{"compound": "Fe4Pt3Cu2 intermetallic", "space_group": "C2/m", "method": "r2SCAN meta-GGA", "DOS near EF (about ±0.4 eV) [states/eV per atom]": 0.605, "spin polarization P close to the Fermi level [%]": -52.84, "maximum site-projected spin moment [μ_B]": 3.101}
{"compound": "RuIrCo3 intermetallic", "system": "(010)-oriented film, about 7 Å thick (on the ordered crystal's own axes), with Ni for the outermost Co", "method": "GGA-PBEsol", "net spin moment [μB/atom]": 0.34}
{"compound": "LaRhGeO", "space_group": "P4/nmm", "system": "(100) surface, 8.2 Å film", "method": "r2SCAN meta-GGA", "remark": "doubtful: the gap is so narrow that the bands may be crossed or inverted", "theoretical Eg (direct) [eV]": 0.482}
{"compound": "CoCN2", "space_group": "P63/mmc", "system": "neutral Co vacancy, 32-atom cell, from the pure elements", "method": "r2SCAN meta-GGA", "defect formation energy [eV]": -0.76}
{"compound": "Ca2Pd3 intermetallic", "space_group": "Cmce", "method": "HSE06 hybrid DFT", "theoretical E_gap [eV]": 0.00}
{"compound": "Sc4CNO2(100)", "space_group": "I4/mmm", "system": "6.7 Å film", "method": "r2SCAN meta-GGA", "DOS near EF (about ±0.2 eV) [states/eV per atom]": 0.210}
{"compound": "LaRhGa intermetallic", "space_group": "P4/nmm", "system": "(100) slab, 4.3 Å film", "method": "PET-MAD-S 1.6 (machine-learned potential)", "surface formation energy [J/m^2]": 1.11}
{"compound": "lead tin sulfide Pb3SnS4", "space_group": "Pmn21", "system": "neutral lead vacancy (V_Pb) (site 1 of 2), 32-atom cell, from the pure elements", "method": "GGA-PBEsol", "defect formation energy [eV]": 1.69}
{"compound": "W3Mo intermetallic", "space_group": "Fm-3m", "system": "neutral tungsten vacancy (V_W) (next to 4 Mo and 4 W), 32-atom cell, Mo-rich", "method": "r2SCAN meta-GGA", "remark": "doubtful", "defect formation energy [eV]": 3.26}
{"compound": "Mg5VO6", "space_group": "C2/m", "system": "neutral F interstitial, 36-atom cell", "method": "r2SCAN+D3(BJ)", "net spin magnetisation per cell [μ_B]": 8, "maximum site-projected spin moment [μ_B]": 2.346}
{"compound": "Ga3AlP2As2", "space_group": "P-4m2", "system": "zinc atom occupying an aluminum lattice site (Zn_Al), 1 in 4", "method": "r2SCAN meta-GGA", "unit cell dimension a [Å]": 3.921, "cell length c [Å]": 11.17, "mean distance between the dopant and its 4 nearest neighbours [Å]": 2.373, "relative change in volume per atom [%]": -0.291}
{"compound": "RuCu3Zn4 intermetallic", "space_group": "P4/mmm", "system": "neutral copper-on-ruthenium antisite (Cu_Ru), 32-atom cell", "method": "SOGGA", "DOS near EF (about ±0.4 eV) [states/eV per atom]": 0.369}
{"compound": "YScAlIn3Te6", "space_group": "C2", "method": "PET-OMAD-S (machine-learned potential)", "shear modulus (VRH average) [GPa]": 20.11, "Young's modulus (Voigt–Reuss–Hill average) [GPa]": 50.49, "highest Γ-point phonon frequency of the simulation cell [cm^-1]": 222.4, "energy relative to the composition-weighted average of YSc2In3Te6 and YAl2In3Te6 in their C2/m forms [meV per atom]": 9.023, "Voigt-Reuss-Hill Poisson ratio ν_VRH": 0.255, "polycrystalline longitudinal sound velocity [km/s]": 3.207}
{"compound": "SrCu2O3", "space_group": "Cmmm", "system": "Li substituting for Cu, 1 in 12", "method": "HSE06 hybrid DFT", "energy of substitution [eV]": -2.27}
{"compound": "CuIn2Se3Cl(010)", "space_group": "Cm", "system": "10.2 Å film", "method": "r2SCAN+D3(BJ)-ATM", "ionization potential (IP) [eV]": 5.49}
{"compound": "Al3N2As", "space_group": "P3m1", "system": "neutral N vacancy (site 3 of 4), 36-atom cell, from the pure elements", "method": "HSE06 hybrid DFT", "remark": "doubtful: it includes the strain energy of another functional's geometry", "defect formation energy [eV]": 5.22}
{"compound": "magnesium cadmium zinc oxide Mg2CdZn2O5", "space_group": "R-3m", "system": "neutral cadmium-on-magnesium antisite (Cd_Mg), 40-atom cell", "method": "HSE06 hybrid DFT", "theoretical maximum gap around the Fermi energy [eV]": 2.689, "theoretical energy separation between the highest filled and lowest empty states [eV]": 2.689}
{"compound": "TlCdSbCl6", "space_group": "P312", "system": "(11-20) surface, 6.8 Å film", "method": "TASK", "theoretical E_gap [eV]": 4.67}
{"compound": "Pb2GeBr6", "space_group": "P-31m", "system": "ultrathin sheet, 1 layer", "method": "r2SCAN+rVV10", "cleavage energy [J/m^2]": 0.18}
{"compound": "copper bismuth sulfide CuBiS2", "space_group": "Fdd2", "system": "(100) slab, 7.6 Å film", "method": "HISS", "theoretical Eg (direct) [eV]": 1.979, "measured": "bulk CuBiS2 (Pnma): band gap = 1.65 eV"}
{"compound": "YIrSi3", "space_group": "I4mm", "system": "(100) surface, 6.2 Å film", "method": "HSE12s", "workfunction [eV]": 4.25}
{"compound": "magnesium zirconium oxide MgZrO3", "space_group": "R3c", "method": "r2SCAN meta-GGA", "median optical transition energy E_med [eV]": 9.203}
{"compound": "Y4TeSSe4", "space_group": "Cm", "method": "DFT-LDA", "conduction-band effective mass [m0]": 0.32}
{"compound": "sodium gold oxide NaAuO2", "space_group": "Cmcm", "method": "SCAN+rVV10", "remark": "doubtful: it includes the strain energy of another functional's geometry", "formation energy from the elements [eV atom⁻¹]": -0.97}